Computed values

Within optB88-vdW//r2SCAN+rVV10, the reaction O-H* + Ru(EtCp)(NC4H4) → O-Ru(EtCp)* + pyrrole (Ru(EtCp)(NC4H4) = (ethylcyclopentadienyl)(pyrrolyl)ruthenium) on amorphous SiO<sub>2</sub> film surface with an areal OH density of 4.1/nm² (1.45 nm² cell) (remark: not checked against measurements; one patch of a glass that a learned potential made; the slab has a lower form) is found to have a reaction energy (from the separated reactants to the adsorbed products) of -1.07 eV, a reaction energy (from the separated reactants to the separated products) of 0.37 eV, a reaction energy (from the separated reactants to the separated products, with the surface annealed) of 0.20 eV and a desorption energy of the gaseous product of 1.45 eV.
The reaction C6H15O3Si* + H2 → Si(nPr)(OMe)3 + H* at a full inhibitor layer of trimethoxy(propyl)silane (bound by Si(nPr)(OMe)3 → SiC6H15O3* + ½ H2; 1.9 per nm²) on bare ruthenium(0001) (1.57 nm² cell) was studied in RPBE//r2SCAN+rVV10 (remark: r2SCAN+rVV10 missed its lab check on layers' densities and losses; a barrierless path may exist; a higher saddle may lie on the way; the adsorbed molecule has a nearly broken bond; the reference surface relaxed to a lower form), where its activation barrier (from the adsorbed state) equals -0.10 eV.
Within rev-vdW-DF2, CH<sub>3</sub>CHCHC on Mo(110) is found to have a shortest bond from adsorbate C to surface Mo of 2.07 Å, a shortest bond from adsorbate H to surface Mo of 2.04 Å, a longest C-C bond length within the adsorbate of 1.51 Å and a longest C-H bond length within the adsorbate of 1.15 Å.
Within LAK on r2SCAN geometries, an In atom (neighbours O at 2.06, 2.12 and 2.12 Å; nearest metal Zn at 3.10 Å; 1.82 Å from the defect) with the most spin in its sphere at an O vacancy (charge +1; the missing O was bonded to 1 In, 1 Ga and 1 Zn; nearest metals In at 1.8 Å, Zn at 2.0 Å, Ga at 2.8 Å, In at 3.6 Å and Zn at 4.0 Å) in amorphous InGaZnO<sub>4</sub> with a low mass density of 4.75 g cm⁻³ (remark: not checked against measurements; a learned potential made the glass; the isotropic part lacks core polarization; this form is never the stable one in HSE06) is found to have an isotropic ¹¹⁵In hyperfine coupling of 4119 MHz, a principal ¹¹⁵In hyperfine value (smallest in size) of 4007 MHz, a principal ¹¹⁵In hyperfine value (middle in size) of 4012 MHz and a principal ¹¹⁵In hyperfine value (largest in size) of 4337 MHz.